formula	symmetry	method	remark	result
Al2Co2GaIr	I4/mmm	LDA	doubtful: it includes the strain energy of another functional's geometry	energy of mixing from IrCo2Al3 and IrCo2Ga3 in the P4/mmm structure 10.81 meV/atom
AlCo2Ga2Ir	I4mm	PBEsol	-	energy of mixing from IrCo2Al3 and IrCo2Ga3 in the P4/mmm structure 4.864 meV/atom; Poisson's ratio (Hill average) 0.300; longitudinal speed of sound in a polycrystal 5.631 km/s; transverse speed of sound in a polycrystal 3.012 km/s; elastic Debye temperature 435.4 K